Simulation summary

[r2SCAN+rVV10] Cs2SnCl4 in I4/mmm: magnetic moment = 0.0 μB/atom
[r²SCAN] BeB2S4 in I-4: magnetic moment = 0.0 μB/atom
[r2SCAN+rVV10] Tl2AsF5 in Fmm2: magnetic moment = 0.0 μB/atom
[optB88-vdW] RbNaSn2P2 in P-6m2: magnetic moment = 0.0 μB/atom
[r2SCAN+rVV10] NaPbP in P6_3mc: magnetic moment = 0.0 μB/atom
[r2SCAN+rVV10] ThAu2Si2 in I4/mmm: magnetic moment = 0.0 μB/atom
[GGA-PBEsol] antiperovskite Ca3GeN: magnetic moment = 0.0 μB/atom
[r²SCAN] BaIn2Pb2 in C2/m: magnetic moment = 0.0 μB/atom
[r²SCAN] CaNiAl9 in P6_3/mmc: magnetic moment = 0.0 μB/atom
[r2SCAN+rVV10] Ca3PN in Pnma: magnetic moment = 0.0 μB/atom
[r²SCAN] Nb4Re3Ge in Im-3m: magnetic moment = 0.0 μB/atom
[r2SCAN+rVV10] WSF4 in I4mm: magnetic moment = 0.0 μB/atom
[r2SCAN+rVV10] TlCuHfTe3 in Cmcm: magnetic moment = 0.0 μB/atom
[r²SCAN] OsCu2AlSi in I4mm: magnetic moment = 0.0 μB/atom
[r2SCAN+rVV10] CsSiBr3 in R-3m: magnetic moment = 0.0 μB/atom
[r²SCAN] phosphorus oxynitride in P1: magnetic moment = 0.0 μB/atom